Computed values

When the point defect W_i in monoclinic HfO2 [No. 14] (charge +1, spin 1/2, about C1 symmetry, nucleus: W with 6 O at 2.09 to 2.21 Å and 4 Hf at 2.59 to 2.84 Å, part of the defect and with the most spin) is calculated with DD-PBE0 on HSE06 geometries (remark: transition-metal guests' couplings missed their lab check; much of the isotropic part may be the PAW potential's error; the PAW potential made test molecules' isotropic parts too large; the orbital term is left out, and may be large; the isotropic part lacks core polarization), the ¹⁸³W isotropic hyperfine coupling constant is 229 MHz.

We ran HSE06 on the point defect W_Ga in beta-Ga2O3 (charge +2, spin 1/2, on the Ga site with 6 O at a mean 2.00 Å, about Cs symmetry, nucleus: W with 6 O at 1.91 to 2.07 Å, part of the defect and with the most spin) (remark: transition-metal guests' couplings missed their lab check; much of the isotropic part may be the PAW potential's error; the PAW potential made test molecules' isotropic parts too large; the orbital term is left out, and may be large; the isotropic part lacks core polarization; in a test radical the isotropic part was over 25% off the all-electron value) and found that its ¹⁸³W isotropic hyperfine coupling constant is -131 MHz.

When the (V_In–W_In) defect complex in monoclinic InGaZnO4 [No. 10] (Ga and Zn ordered in rows, charge +1, spin 1/2, on the In site with 6 O at a mean 2.19 Å and the In site with 6 O at a mean 2.19 Å, about C1 symmetry, nucleus: W with 6 O at 1.80 to 2.17 Å, part of the defect, 5.23 Å from the atom with the most spin) is calculated with HSE06 (remark: transition-metal guests' couplings missed their lab check; the PAW potential made test molecules' isotropic parts too large; the isotropic part lacks core polarization; in a test radical the isotropic part was over 25% off the all-electron value), the ¹⁸³W isotropic hyperfine coupling constant is -0.03 MHz.